Calculated properties

Formula, Space group, System, Method, Remark, Result
CoGe, P63/mmc, -, SevenNet-l3i5 (machine-learned potential), -, ΔE (vs. P213 phase) 502.6 meV atom⁻¹
PbSnSSe, Pmm2, +1.2% shear strain between [100] and [010], LDA, doubtful, strain energy E_s 0.174 meV atom⁻¹; shear component of the stress tensor 0.185 GPa